Simulation summary

Within DD-RSH-CAM, a Ru-for-Hf substitution in monoclinic HfO2 is found to have a distance from the Ru atom to its nearest neighbour, O (charge +3) of 1.89 Å, a displacement of the Ru atom from the lattice site (charge +3) of 0.15 Å, a distance from the Ru atom to its nearest neighbour, O (charge +1) of 1.85 Å, a displacement of the Ru atom from the lattice site (charge +1) of 0.25 Å, a distance from the Ru atom to its nearest neighbour, O (charge 0) of 1.92 Å and a displacement of the Ru atom from the lattice site (charge 0) of 0.22 Å.
Within LAK on r²SCAN geometries, an O atom (bonded to 2 In and 2 Ga at 1.83 to 2.38 Å) in amorphous mixed oxide of indium, gallium and zinc in the atomic proportions 3:1:1 (defect-free quenched configuration #1) (remark: such values missed their lab check; a learned potential made the glass) is found to have a quadrupole coupling C_Q of ¹⁷O of 1.87 MHz.